First-principles data

A (201)-oriented surface of BaSe₂S (space group Cmm2) was studied in r2SCAN+rVV10, where its surface energy σ equals 0.51 J m⁻². A (2-1-12)-oriented surface of BaRu₂O₆ (space group P-31m) was studied in DFT (r2SCAN), where its surface energy σ equals 0.80 J m⁻². Within DFT (r2SCAN), a (112)-oriented surface of La₂Mn₂ThP₂O₄ (space group I4/mmm) is found to have a surface energy σ of 1.55 J m⁻². Within r2SCAN+rVV10, a (310)-oriented surface of Hg₂CdTe₂S (space group Cmc2₁) is found to have a surface energy σ of 0.28 J m⁻². A (11-21)-oriented surface of Cs₂SrCdI₆ (space group P-3m1) was studied in r2SCAN+rVV10, where its surface energy σ equals 0.21 J m⁻². A (001)-oriented surface of CoGa₃ (space group P4₂/mnm) (nonmagnetic calculation) was studied in DFT (r2SCAN), where its surface energy σ equals 1.18 J m⁻². Within DFT (r2SCAN), the (11-20) surface of AcBiOF4 (space group P3m1) is found to have a surface energy σ of 0.50 J m⁻². Within DFT (r2SCAN), the (101) surface of VRh2 (space group Immm) is found to have a surface energy σ of 2.19 J m⁻². A (0001)-oriented surface of KLiMg₂Sb₂ (space group P-3m1) was studied in DFT (r2SCAN), where its surface energy σ equals 0.14 J m⁻². Within DFT (r2SCAN), a (11-20)-oriented surface of Mn₂Co₃Ge (space group R-3m) is found to have a surface energy σ of 1.88 J m⁻². A (111)-oriented surface of Mn₃Ni₂₄Sn₅ (space group Pm-3m) was studied in DFT (r2SCAN), where its surface energy σ equals 1.66 J m⁻². Within DFT (r2SCAN), the (01-12) surface of CuAsF6 (space group R-3) is found to have a surface energy σ of 0.15 J m⁻². A (11-23)-oriented surface of In₂SnSe (space group R3m) was studied in r2SCAN+rVV10, where its surface energy σ equals 0.40 J m⁻². Within DFT (r2SCAN), a (001)-oriented surface of Mn₂GaBi (space group P4/nmm) is found to have a surface energy σ of 0.12 J m⁻². Within DFT (r2SCAN), the (30-32) surface of Ba2Sr3Si7 (space group P-62m) is found to have a surface energy σ of 0.66 J m⁻². A (221)-oriented surface of CoFe₃N₄ (space group P-43m) was studied in DFT (r2SCAN), where its surface energy σ equals 1.52 J m⁻². A (105)-oriented surface of MgGeBi₂ (space group I-42d) was studied in r2SCAN+rVV10, where its surface energy σ equals 0.56 J m⁻². Within DFT (r2SCAN), a (10-10)-oriented surface of Ru₃Rh (space group P6₃/mmc) is found to have a surface energy σ of 2.75 J m⁻². Within DFT (r2SCAN), a (211)-oriented surface of NiPt (space group Pmma) is found to have a surface energy σ of 1.98 J m⁻². The (210) surface of Ti4MnGa3 (space group P4/mmm) was studied in DFT (r2SCAN), where its surface energy σ equals 1.87 J m⁻². Within r2SCAN+rVV10, a (100)-oriented surface of copper disulfide (space group Pnma) is found to have a surface energy σ of 0.39 J m⁻². Within DFT (r2SCAN), a (10-14)-oriented surface of Ag₂TaSbO₆ (space group R-3) is found to have a surface energy σ of 1.14 J m⁻². A (11-1)-oriented surface of Rb₃Mg₄Ga₄NOF₂₄ (space group Cm) was studied in DFT (r2SCAN), where its surface energy σ equals 0.59 J m⁻². Within DFT (r2SCAN), a (101)-oriented surface of SrMn₂GaAsO₃ (space group I4mm) is found to have a surface energy σ of 0.73 J m⁻². The (111) surface of Be2C (space group Fm-3m) was studied in r2SCAN+rVV10, where its surface energy σ equals 1.74 J m⁻². The (111) surface of V2SiO4 (space group Fd-3m) was studied in DFT (r2SCAN), where its surface energy σ equals 2.10 J m⁻². A (131)-oriented surface of tricobalt boride (space group Cmcm) was studied in DFT (r2SCAN), where its surface energy σ equals 2.59 J m⁻². The (001) surface of AgCuFeAlTe4 (space group Pmm2) was studied in r2SCAN+rVV10, where its surface energy σ equals 0.33 J m⁻². Within DFT (r2SCAN), a (102)-oriented surface of LiIn₃ (space group Pnma) is found to have a surface energy σ of 0.45 J m⁻². Within DFT (r2SCAN), a (102)-oriented surface of molybdenum monocarbide (space group Amm2) is found to have a surface energy σ of 3.46 J m⁻². A (001)-oriented surface of Tl₃In₂O₅(OH)₅ (space group Pmn2₁) was studied in r2SCAN+rVV10 (remark: may be polar), where its surface energy σ equals 1.05 J m⁻². A (310)-oriented surface of SrMn₃O₄ (space group Cc) was studied in r2SCAN+U (remark: perhaps lowered by a distortion), where its surface energy σ equals 0.84 J m⁻².